Task: estimate the DD-PBE0 on HSE06 geometries result for Sn on Si's site next to a vacancy of Si in diamond cubic Si in Fd-3m (charge +1, spin 1/2, about C2h symmetry, nucleus: Si with 4 Si at 2.35 to 2.36 Å, 3.89 Å from the atom with the most spin, mean of 4 alike) (remark: sensitive to the k-mesh; the isotropic part lacks core polarization).
Answer: ²⁹Si Fermi contact term -6.95 MHz and A$_{dip}$(²⁹Si) (A∥ = A$_{iso}$ + 2A_dip) -2.89 MHz

Task: estimate the r2SCAN result for an O atom (bonded to 1 In, 1 Ga and 2 Zn; 3.47 Å from the defect) at an O vacancy (charge 0; the missing O was bonded to 1 In, 1 Ga and 2 Zn; nearest metals Zn at 1.7 Å, Zn at 1.7 Å, Ga at 1.7 Å, In at 2.4 Å and In at 3.4 Å) in amorphous InGaZnO4 (cooled at 270 K/ps) (remark: such values missed their lab check; a learned potential made the glass; includes a lasting rearrangement of the glass).
Answer: C_Q (e²qQ/h) of ¹⁷O -3.50 MHz and asymmetry parameter η of the electric field gradient tensor 0.45

Task: estimate the RPBE ΔSCF on r²SCAN+rVV10 geometries result for a Si atom (in ClSi; bonded to Cl, and to 4 Mo of the surface) of reacted SiCl4 (split into ClSi (on Mo) and 3 × Cl (on Mo)) on clean Mo(110) (adsorption density 0.89 nm⁻²) (remark: its lab check passed, but had no case like this; other products may be lower).
Answer: binding energy E$_{b}$ of the silicon 2p3/2 level with respect to the Fermi energy after calibration to one experimental line 99.19 eV

Task: estimate the harmonic transition-state theory on RPBE//rev-vdW-DF2 result for the reaction CHCCHCHCC* → CHCCH* + CHCC* on Si-terminated PtSi(011) (axes b < a < c).
Answer: log10 of the forward rate coefficient in s⁻¹ at 200 °C -13.9, log10 of the forward rate coefficient in s⁻¹ at 300 °C -9.1, log10 of the forward rate coefficient in s⁻¹ at 400 °C -5.8 and log10 k$_{b}$ (s⁻¹ per site, unit coverages) at 300 °C -2.2

Q: What does rev-vdW-DF2 on r²SCAN+rVV10 geometries give for the reaction Si-N + H2 → Si-H + H-N of one molecule with one Si-N bond in hydrogenated silicon nitride glass (SiN:H, H atomic fraction 20%) represented by Si$_{44}$N$_{62}$H$_{26}$ (single 1.88 Å bond picked for low TS energy, attacked Si 4-fold coordinated by N, leaving N 3-fold coordinated by Si with its other bonds at 119° and 129° to this one) (remark: barely checked against measurements; the glass is a bond-switching model; probably about 0.2 eV too low, to judge by coupled cluster on molecules; counted from a lower form of the glass)?
A: The saddle-point energy (isolated molecule + pristine glass taken as zero) is 1.42 eV.

Task: estimate the PBEsol on r²SCAN geometries result for vacancy-assisted Co migration in TiN in Fm$\bar{3}$m, No. 225 (at a N lattice site with a paired N vacancy, rich limits bounded by the pure elements or by spontaneously forming vacancies, no competing compounds included) (remark: the same calculation in r2SCAN missed its lab check; diffusion in real samples may be far faster).
Answer: diffusion activation energy at the equilibrium vacancy concentration under Ti-rich conditions 2.51 eV and diffusion activation energy at the equilibrium vacancy concentration under N-rich conditions 5.05 eV

Task: estimate the ωB97X-D3(BJ) result for the transition state of the gas-phase reaction WF6 + SiH3OH → W(OSiH3)F5 + HF (singlet path; second reactant: a molecular model of a lone silanol, in its smallest model; surface modeled: silica).
Answer: imaginary frequency ν‡ (absolute value) 379 cm-1 and sum of Hirshfeld charges on the atoms of the first reactant -0.05 e

Q: What does HSE06-D3(BJ)//r²SCAN+rVV10 give for the reaction O-H* + butanal → O-(butanal·H)* on a-MoO$_{3}$ surface (4.1 OH nm⁻²) representing the native oxide of molybdenum (in-plane cell area 1.46 nm²) (remark: r2SCAN+rVV10 missed its lab check on barriers; from a constrained structure, not a true saddle; one patch of a glass that a learned potential made)?
A: The transition-state energy relative to the adsorbed state is 0.64 eV and the energy of the transition state with respect to the separated reactants is -0.29 eV.

Task: estimate the HISS result for interstitial H in amorphous In-Ga-Zn oxide (In:Ga:Zn = 2:1:3) (162-atom sample no. 2) (remark: a learned potential made the glass; not checked against measurements).
Answer: +1/-1 charge-state transition level measured downward from the CBM (each charge at its preferred site, non-hydride configurations excluded at -1) -0.63 eV and CTL (+1/-1) depth from the CBM, most stable site at each charge -0.44 eV

Q: What does DD-RSH-CAM give for an interstitial W atom (W$_{\mathrm{i}}$) in ordered Ga$_{0.125}$Al$_{0.875}$N in Cm, No. 8 (ordered alloy) (remark: a lower state may be missing; a charge may not be stable; a further charge may be stable; this method missed its lab check)?
A: The lowest thermodynamically stable charge state is -2 e.

Q: What does LAK on r²SCAN geometries give for a Zn atom (bonded to 3 O at 1.86 to 1.92 Å) in a-InGaZnO (In:Ga:Zn = 2:1:1) (pristine, quenched model 7) (remark: such values missed their lab check; a learned potential made the glass)?
A: The ⁶⁷Zn quadrupole coupling C_Q (eQV_zz/h) is 52.3 MHz.

Q: What does r²SCAN+rVV10//rev-vdW-DF2 give for H$_{2}$* → 2 H* on acac-precovered Rh(111) (2.5 acac/nm²) (1.57 nm² cell, acac: acetylacetonate) (remark: the same calculation in rev-vdW-DF2 missed its lab check on clean surfaces' barriers; the slab's lower magnetic state isn't used; the clean surface's cell may differ in width)?
A: The transition-state destabilization relative to the clean surface, both energies referenced to the gas (positive = less stable) is 0.17 eV.

Task: estimate the r2SCAN result for interstitial Si in beta-Si3N4 in P63/m (charge -2) (remark: such values missed their lab check).
Answer: N 1s XPS binding energy shift from the pristine host (initial-state approximation, one atom 2.2 Å away from the defect center) -1.02 eV, N 1s XPS binding energy shift from the pristine host (initial-state approximation, one atom 2.5 Å away from the defect center) -0.56 eV, mean N 1s BE shift vs. defect-free bulk in the initial-state approximation (2 atoms 2.9 Å from the defect centre, lower-valued of 2 groups at this distance) -1.92 eV, initial-state N 1s core-level binding energy shift relative to the pristine crystal, averaged over 2 atoms at 2.9 Å from the defect center (higher value of 2 inequivalent site types at that distance) -0.84 eV, N 1s XPS binding energy shift from the pristine host (initial-state approximation, one atom 3.0 Å away from the defect center) -0.77 eV and N 1s ΔBE (initial state, defective minus perfect crystal, 2-atom average at 3.3 Å from the defect center) -0.68 eV

Q: What does harmonic transition-state theory on RPBE//rev-vdW-DF2 give for the reaction SiHCl2* → SiCl2* + H* on Si/Ti-terminated Ti5Si3(0001) (remark: the program warned about an electronic state; its magnetic state may differ from rev-vdW-DF2's)?
A: The log10 k$_{b}$ (s⁻¹ per site, unit coverages) at 300 °C is 1.9.

Task: estimate the TASK on r²SCAN+rVV10 geometries result for ferroelectric orthorhombic (Pca2_1) ZrO$_{2}$(111) sandwiched between short-circuited Mo(111) electrodes (6 cation layers thick, bcc Mo strained to match the film, single domain with abrupt interfaces, polarization relative to cubic fluorite) (remark: the same calculation in r2SCAN+rVV10 missed its lab check; the electrode is strained by up to 6.8%; includes any change in the interface's bonding).
Answer: ferroelectric modulation of the electron barrier height (polarisation away from minus towards the electrode) -0.41 eV

Task: estimate the transition-state theory on optB88-vdW//r²SCAN+rVV10 result for HfI4 adsorbed on a full inhibitor layer of butylphosphonic acid (bound by BuPO3H2 + OH* → PC4H10O3* + H2O; 3.4 per nm²), less one molecule per cell, on a-SiO$_{2}$ slab with 4.1 surface OH per nm² (surface cell area 1.45 nm², p = 10 Pa) (remark: not checked against measurements; one patch of a glass that a learned potential made; the slab has a lower form; with estimated vibrations).
Answer: log10 of the equilibrium site occupancy (fraction of sites) by the intact molecule at 250 °C, neglecting reactions 0.0

Q: What does CCSD(T)//ωB97X-D3(BJ) give for dissociative ionization of gaseous TiHF$_{3}$ into TiF$_{3}$ + H⁺ + 2 e⁻ by electron impact (remark: not checked against measurements)?
A: The thermodynamic threshold (T = 0 K) is 16.01 eV.

Task: estimate the r2SCAN result for Zr on a Ni site at the Σ9 (221)[1$\bar{1}$0] symmetric tilt grain boundary of CsCl-structured NiAl (replacing nickel 1.3 Å from the grain-boundary plane, one solute atom for every 0.74 nm²) (remark: not checked against measurements; a lower, rearranged form isn't counted).
Answer: solute binding energy relative to a substitutional site in bulk NiAl, negative if bound -0.58 eV

Task: estimate the r²SCAN ΔSCF on r²SCAN+rVV10 geometries result for an N atom (bonded to 2 C and Si, and to Ta of the surface) of intact adsorbed SiMe3(NMe2) on bare cubic TaN(100), distorted (coverage 0.65 per nm²) (remark: not checked against measurements; the thin slab distorts; the surface is metastable, as it has a lower form; the slab is probably too thin, so it may be 0.4 eV off; at best metastable, as a reacted form is lower; the hole is probably overscreened in this small cell).
Answer: N 1s binding energy plus the adsorbate-free surface's work function, minus the 1s binding energy of N bonded to 2 C and one Si in gas-phase Me3SiNMe2 0.32 eV and N 1s XPS shift, final-state part (ref. N bonded to 2 C and 1 Si in SiMe3(NMe2) gas, Φ of adsorbate-free surface added) -2.16 eV

Q: What does PBEsol on rescaled r²SCAN geometries give for the H–vacancy complex in Al in Fm$\bar{3}$m, No. 225 (vacancies in thermal equilibrium, H$_{2}$ partial pressure of 1 bar, neglecting compound formation) (remark: not checked against measurements)?
A: The log10 of the hydrogen solubility (atoms per host atom) at 100 °C is -16.1, the log10 of the hydrogen solubility (atoms per host atom) at 400 °C is -10.0 and the log10 of the hydrogen solubility (atoms per host atom) at 800 °C is -7.2.

Q: What does r²SCAN + Boltzmann transport with a constant relaxation time give for Hf5CuPb3 in P63/mcm (r2SCAN structure) (remark: this method missed its lab check on Hall coefficients for a constant mean free path; a component's sign depends on the scattering that is assumed; may not be converged; so anisotropic that a polycrystal's value can lie far from the mean)?
A: The ordinary R$_{H}$ at 295 K (H ∥ a, low-field limit, negative if electron-like) is -1.47 ×10⁻¹⁰ m³/C, the R$_{H}$ (ordinary, B → 0, B ∥ c, T = 295 K, negative if electron-like) is -4.33 ×10⁻¹⁰ m³/C and the ordinary Hall coefficient R$_{0}$ in the weak-field limit at 295 K, averaged over directions (negative for electron-like carriers) is -2.42 ×10⁻¹⁰ m³/C.

Task: estimate the r²SCAN+rVV10 result for a wurtzite-structured GaN(0001) thin film with zirconium-terminated ZrB$_{2}$(0001) top and bottom electrodes shorted together (8 cation planes thick, AlB2-type ZrB2 strained to fit the film, abrupt single-domain model, at the interface that the polarization points toward) (remark: not checked against measurements; the film reconstructed here).
Answer: d$_{int}$ (last cation plane of the film to first plane of the electrode) 2.55 Å, interface-plane rumpling on the electrode side 0.00 Å, Q$_{Bader}$/A of the electrode's nearer half 8.97 e/nm², mean N Bader charge (outermost N sites of the film) -1.75 e and maximum height of the film's N atoms above its outermost cation plane 0.99 Å

Task: estimate the r²SCAN+rVV10 result for the band of the symmetric N-H stretch of weakly hydrogen-bonded NH2 bonded to Al (2 modes per cell) at the reacting site before the step N-H* + SiMe3(NMe2) → N-SiMe3* + HNMe2 on AlN(10$\bar{1}$0) surface with each top-layer Al capped by one NH$_{2}$ and each top-layer N by one H (0.9 nm² per periodic cell) (remark: rough for a hydrogen-bonded group).
Answer: Morse estimate of the anharmonic vibrational wave number 3280 cm-1

Q: What does LC-ωPBE-D3(BJ)/SMD//B3LYP-D4 give for the aqueous cleavage of the Si-O bond of Si(OSiH3)F2-OSiH3 (a cluster model of SiO2) by water (helped by acetic acid) (associative pathway, 3 additional explicit waters, etchant concentration 1 mol/L) (remark: this method missed its lab check)?
A: The Gibbs energy change ΔG for forming the prereaction complex from the separated reactants at 25 °C is 28.4 kJ/mol, the first transition-state free energy referenced to the reactants at infinite separation (silicon–oxygen bond formation, 25 °C) is 45.8 kJ/mol, the ΔG for forming the first intermediate, an adduct, from the separate reactants at 25 °C is 23.7 kJ/mol, the TS2 free energy vs. free reactants (2 H transfers, 25 °C) is 40.8 kJ/mol, the second-intermediate free energy referenced to the free reactants (adduct, 25 °C) is 30.1 kJ/mol and the ΔG(separated reactants → H-transfer TS3) at 25 °C is 37.5 kJ/mol.

Task: estimate the CCSD(T)//PBE0-D3(BJ) result for the gas-phase reaction SiHMe(OEt)2 + HF → SiHF(OEt)2 + CH4 (remark: not checked against measurements; the barrier from the reactants' complex may be much higher).
Answer: one-step activation enthalpy at 298 K relative to the separated reactants 138.7 kJ/mol

Q: What does HSE06 (relaxed in HSE06) give for H interstitial in amorphous In-Ga-Zn-O (In:Ga:Zn = 10:1:1) (177-atom cell, configuration 2) (remark: a learned potential made the glass; the activation energy is too high, to judge by measurements)?
A: The percolation threshold energy for long-range hopping above the most stable site, charge state +1 is 1.71 eV.

Q: What does ωB97M-V//ωB97X-D3(BJ) give for the gas-phase dissociative ionization e⁻ + AsMe2(iPr) → AsMe2⁺ + iPr + 2 e⁻ (remark: not checked against measurements)?
A: The thermodynamic threshold (T = 0 K) is 10.29 eV.

Task: estimate the ωB97M-V/SMD//B3LYP-D4 result for HF-mediated Si–O bond hydrolysis in SiF$_{3}$–OSi(OH)$_{3}$ (SiO$_{2}$ cluster model) in water (associative pathway, 3 additional explicit waters, etchant concentration 1 mol/L) (remark: this method missed its lab check).
Answer: electronic energy of the reactant complex relative to the isolated reactants -45.6 kJ/mol, electronic energy of the first saddle point (Si–O bond making with H transfer) relative to the separated-reactant asymptote -46.9 kJ/mol, electronic energy of intermediate 1 (adduct) referenced to the infinitely separated reactants -59.8 kJ/mol, electronic energy change from the isolated reactants to transition state 2 (2 transfers of hydrogen) -45.0 kJ/mol, ΔE$_{el}$(separated reactants → adduct IM2) -60.4 kJ/mol and electronic energy of TS3 (H transfer) relative to the separated reactants -36.2 kJ/mol

Q: What does PBEsol + Landauer transport give for the W-doped (11$\bar{2}$2)[1$\bar{1}$00] symmetric tilt grain boundary in hcp Ru (solute in place of Ru, solute density per area 4.23 nm⁻²) (remark: the same calculation in r2SCAN missed its lab check on pure metals' clean boundaries; may not be converged)?
A: The solute contribution to the specific grain boundary resistance is 0.13 fΩ m², the AR is 0.523 fΩ m², the electron reflection coefficient R (mean) is 46.6 % and the Landauer conductance per unit cross-sectional area is 0.8917 ×10¹⁵ S/m².

Q: What does transition-state theory with Eckart tunneling on PBE0-D3(BJ)//ωB97X-D3(BJ) give for the gas-phase ligand exchange SiCl4 + AlI3 → SiCl3I + AlClI2 (remark: not checked against measurements)?
A: The log10 k at 100 °C (high-pressure limit, k in cm³ molecule⁻¹ s⁻¹) is -24.0, the log10 k at 200 °C (high-pressure limit, k in cm³ molecule⁻¹ s⁻¹) is -22.1, the log10 k at 300 °C (high-pressure limit, k in cm³ molecule⁻¹ s⁻¹) is -20.9 and the log10 k at 400 °C (high-pressure limit, k in cm³ molecule⁻¹ s⁻¹) is -20.0.

Task: estimate the r²SCAN+rVV10 + harmonic transition-state theory on rescaled r²SCAN geometries and vibrations result for interstitial N (N$_{\mathrm{i}}$) diffusion in IrAl in Pm$\bar{3}$m, No. 221 (NH$_{3}$/H$_{2}$ atmosphere at 1 bar per gas, treated as a dilute solid solution with no compound precipitation) (remark: not checked against measurements; the real crystal is probably full of vacancies, unlike this ideal one).
Answer: base-10 logarithm of the permeability in atoms per meter per second at 100 °C -36.6, base-10 logarithm of the permeability in atoms per meter per second at 400 °C -9.5 and base-10 logarithm of the permeability in atoms per meter per second at 800 °C 3.3

Task: estimate the r2SCAN result for vacancy-assisted W migration in MoN in Pnma, No. 62 (on the Mo site, paired with a V_Mo, axes b < c < a, rich limits from the pure elements or spontaneous vacancy formation, competing phases ignored) (remark: this method missed its lab check; the perfect host can distort, which makes this less sure; diffusion in real samples may be far faster).
Answer: diffusion activation energy at the equilibrium vacancy concentration under Mo-rich conditions 3.59 eV and diffusion activation energy at the equilibrium vacancy concentration under N-rich conditions 2.57 eV